Calculated properties

formula  system  functional  remark  minimum interatomic distance between C of the adsorbed molecule and H of the inhibitor layer [Å]  precursor Mo height relative to the top of the undisturbed layer (highest heavy atom) [Å]  Bader charge of the adsorbate [e]
a-Si3N4 surface bearing 4.3 NH2 groups and 4.3 NH groups per nm²  dicarbonyl(methylcyclopentadienyl)(nitrosyl)molybdenum adsorbed on a full inhibitor layer of acetylacetone (enol) (bound by Hacac + NH2* → C5H7O2* + NH3; 3.4 per nm²), less one molecule per cell,, lateral cell area: 1.16 nm²  r²SCAN+rVV10  one patch of a glass that a learned potential made; the slab has a lower form  2.50  1.4  -0.01